r2SCAN predicts that TaMoPt2 (space group I4/mmm) has an optical reflectivity R at 450 nm of 59 %, an optical reflectivity R at 550 nm of 60 %, an optical reflectivity R at 633 nm of 61 % and an optical reflectivity R at 650 nm of 62 %.
r2SCAN gives barium metasilicate (space group C2/c, #15) a slope of E_g versus pressure of 69.0 meV/GPa, a calculated volumetric deformation potential of the energy gap of -4.62 eV, a calculated volume deformation potential of the minimum direct band gap of -4.73 eV and a bulk modulus −V(∂P/∂V) of 66.9 GPa.
r2SCAN predicts that Ir-193 Moessbauer spectrometry of IrPdZr6 (space group I4/mmm, #139) has a chemical isomer shift of Ir relative to iridium metal of 2.09 mm/s.
r2SCAN predicts that La3Au3Si2 (space group Cmcm) has a CIE L* of 76, an a* value of -2, a b* of 5 and a chroma in the CIE L*a*b* colour space of 6.